{"compound": "alpha-quartz SiO2", "space_group": "P3221, No. 154", "system": "Tc_Si, charge +2, spin 1/2, about C2 symmetry, nucleus: Si with 4 O at 1.58 to 1.74 Å, 3.28 Å from the atom with the most spin, mean of 2 alike", "method": "hybrid DFT (HSE06)", "remark": "the isotropic part lacks core polarization", "principal ²⁹Si hyperfine value (smallest in size) [MHz]": -1.91, "principal ²⁹Si hyperfine value (middle in size) [MHz]": -1.99, "principal ²⁹Si hyperfine value (largest in size) [MHz]": -4.64}
{"compound": "reaction RuCp2* → Ru(cyclo[CCHCHCHCH])(Cp)* + H* on Ru(0001) precovered with 7.5 H per nm²", "system": "slab cell with a surface area of 1.59 nm²", "method": "RPBE//rev-vdW-DF2", "energy of the transition state less that on the clean surface, both relative to the gas [eV]": 0.08}
{"compound": "NiCl2(10-14) with a single extra NiCl2 formula unit", "system": "reaction Ni(hfac)* + Cl* → NiCl(hfac)(g) at the added Ni atom (originally bonded to 4 Cl), 1.44 nm² slab cell", "method": "ωB97M-V//r2SCAN+rVV10", "remark": "not checked against measurements", "desorption energy of the etch product [eV]": 1.96}
{"compound": "bare W(100)", "system": "one impact of a neutral 8 eV He atom, incident along the normal, on a line that passes 0.35 Å from W 1.5 Å below the top and 1.87 Å from W 3.1 Å below the top, slab at 0 K", "method": "r2SCAN molecular dynamics", "remark": "one trajectory, not a mean", "greatest depth of the He (below the host's highest atom, negative above it) [Å]": 0.28, "closest approach of the projectile to any W atom [Å]": 1.35, "greatest recoil energy of any of the slab's W atoms [eV]": 0.39}
{"compound": "O vacancy close to the interface between SiO2 and the underlying Si3N4", "system": "d = 4.0 Å from interface 1 into a-SiO2, local coordination 2 × Si", "method": "TASK", "remark": "one site in one model; shallow levels aren't counted", "stable charge across the gap of amorphous Si3N4 [e]": 0.00}
{"compound": "near-interfacial V_O in an amorphous Al2O3/InGaZn4O7 bilayer, both layers amorphous", "system": "at a depth of 0.1 Å in amorphous Al2O3 from interface 1", "method": "hybrid DFT (HSE06)", "remark": "one site in one model; a metastable level; this method missed its lab check", "transition level above valence band of amorphous InGaZn4O7 (+1/0) [eV]": 2.24}
{"compound": "beta-Ga2O3", "space_group": "C2/m, No. 12", "system": "(N_O + V_Ga) complex, charge -1, spin 1/2, on the Ga site with 4 O at a mean 1.84 Å and the O site with 3 Ga at a mean 1.87 Å, about C1 symmetry, nucleus: Ga with 6 O at 1.89 to 2.14 Å, 4.28 Å from the atom with the most spin", "method": "r2SCAN on HSE06 geometries", "remark": "this charge is never the stable one; the isotropic part lacks core polarization; in a test radical the isotropic part was over 25% off the all-electron value", "isotropic ⁶⁹Ga hyperfine coupling a [MHz]": 10.3, "axial ⁶⁹Ga hyperfine coupling b (A∥ = a + 2b) [MHz]": 1.29}
{"compound": "Cl⁻ formation from gaseous SiFCl2 by electron-induced ion-pair dissociation, leaving SiFCl⁺", "method": "PBE0-D3(BJ)//ωB97X-D3(BJ)", "remark": "not checked against measurements", "thermochemical threshold energy at 0 K [eV]": 9.35}